Simulation summary

Task: estimate the DFT-r2SCAN result for CrMn₂Ga [P4/mmm] (remark: doubtful).
Answer: magnetic moment 1.04 μB per atom

Q: What does PET-OMAD-S (machine-learned potential) give for ordered GaAs₀.₅Sb₀.₅ [P2₁]?
A: The V/N is 20.6 Å³ per atom.

Task: estimate the DFT-r2SCAN result for an I atom occupying a Se lattice site (site 1 of 3) in ordered Cd₀.₂₅Hg₀.₇₅Se [Pmn2₁] (1 out of 16).
Answer: substitution energy 0.25 eV

Task: estimate the DFT-r2SCAN result for the (001) tetragonal CsO₂ surface [I4/mmm] (film thickness 14.3 Å).
Answer: E_surf 0.14 J/m^2